{"formula": "a-SiO2 terminated by OH at an areal density of 4.1 nm⁻²", "case": "band of the torsion of OH bonded to Si (mixed with the motion of the slab's own bonds; skeletal bend at Si bonded to four O; the higher in wavenumber of 2 such; one mode per cell) at the reacting site after the step O-H* + SiMe3(OEt) → O-SiMe2(OEt)* + CH4, 1.5 nm² surface cell", "xc": "r²SCAN+rVV10", "remark": "such values missed their lab check in r2SCAN+rVV10; one small patch, and a learned potential made the glass; the product may have lower forms; less sure, as it couples to atoms that were held", "harmonic vibrational frequency [cm⁻¹]": 790}
{"formula": "a-InGaZnO4 terminated by OH at an areal density of 6.9 nm⁻²", "case": "band of the bend of OH bonded to Ga (the lower in wavenumber of 2 such; one mode per cell) at the reacting site before the step O-GaMe2* + H2O → O-GaMe(OH)* + CH4 (earlier: GaMe3 binds at O-H and loses Me as CH4), 1.2 nm² surface cell", "xc": "rev-vdW-DF2", "remark": "such values missed their lab check in r2SCAN+rVV10; one small patch, and a learned potential made the glass", "harmonic vibrational frequency [cm⁻¹]": 833}
{"formula": "wurtzite gallium mononitride", "sg": "P63mc, #186", "case": "Ge_Ga-P_N pair, charge +1, Cs symmetry, local vibrational mode: the 3rd highest of 3, in a phonon gap", "xc": "RPBE at r²SCAN's lattice", "remark": "its lab check passed, but had no case like this", "harmonic frequency [cm⁻¹]": 461}
{"formula": "hydroxylated monoclinic HfO2(-111) with terminal and bridging OH densities of 2.3 and 2.3 nm⁻² respectively", "case": "band of the bend of OH bonded to two Hf (the 4th highest in wavenumber of 4 such; one mode per cell) at the reacting site after the step O-H* + SiCl4 → O-SiCl3* + HCl, 1.3 nm² surface cell", "xc": "r²SCAN+rVV10", "remark": "such values missed their lab check in r2SCAN+rVV10; the product may have lower forms", "harmonic vibrational frequency [cm⁻¹]": 737, "harmonic frequency with H replaced by D [cm⁻¹]": 539}
{"formula": "β-phase Si3N4 (0001) surface with areal densities of 6.0 NH2/nm² and 6.0 NH/nm²", "case": "band of the wag of NH2 bonded to Hf and Si (mixed with the twist of NH2 bonded to Hf and Si; the higher in wavenumber of 2 such; one mode per cell) at the reacting site before the step N-HfCl(NH2)2* + NH3 → N-Hf(NH2)3* + HCl (earlier: HfCl4 binds at N-H and loses Cl as HCl, then NH3 replaces the grafted group's Cl with NH2, releasing HCl (twice)), 1.5 nm² surface cell", "xc": "GGA-PBEsol", "remark": "such values missed their lab check in r2SCAN+rVV10", "harmonic vibrational frequency [cm⁻¹]": 933}
{"formula": "fully OH-passivated Si(111) (one group on each first-layer atom)", "case": "band of the rock of CH3 bonded to Si (the 3rd highest in wavenumber of 3 such; one mode per cell) at the reacting site after the step O-H* + SiMe3(NMe2) → O-SiMe3* + HNMe2, 1.2 nm² surface cell", "xc": "GGA-PBEsol", "remark": "an idealized termination; the product may have lower forms", "harmonic vibrational frequency [cm⁻¹]": 655}
{"formula": "2×1-reconstructed (100) face of germanium with each row consisting of identically oriented SH–Ge–Ge–H dimers", "case": "band of the S-H stretch of weakly hydrogen-bonded SH bonded to Ge (the higher in wavenumber of 2 such; one mode per cell) at the reacting site after the step S-H* + Hf(NMe2)4 → S-Hf(NMe2)3* + HNMe2, 1.3 nm² surface cell", "xc": "rev-vdW-DF2", "remark": "the product may have lower forms", "harmonic vibrational frequency [cm⁻¹]": 2501}
{"formula": "zincblende gallium monoarsenide", "case": "O_As-H_i pair, charge +2, Cs symmetry, local vibrational mode: the 4th highest of 5", "xc": "r²SCAN", "harmonic frequency [cm⁻¹]": 347, "ω_harm (defect H → D) [cm⁻¹]": 340, "¹⁸O-labelled mode wavenumber in the harmonic approximation (label replacing the ¹⁶O of the defect) [cm⁻¹]": 330}